monoclinic HfO2, molybdenum interstitial, charge -1, spin 1/2, about C1 symmetry, nucleus: Mo with 5 O at 2.12 to 2.36 Å and 3 Hf at 2.53 to 2.82 Å, part of the defect and with the most spin by HSE (remark: transition-metal guests' couplings missed their lab check; the orbital term is left out, and may be large) => smallest-magnitude principal value of the ⁹⁵Mo hyperfine tensor 34.7 MHz, intermediate-magnitude principal value of the ⁹⁵Mo hyperfine tensor 54.6 MHz, largest-magnitude principal value of the ⁹⁵Mo hyperfine tensor 123 MHz, core spin-polarisation contribution to A_iso(⁹⁵Mo) 16.3 MHz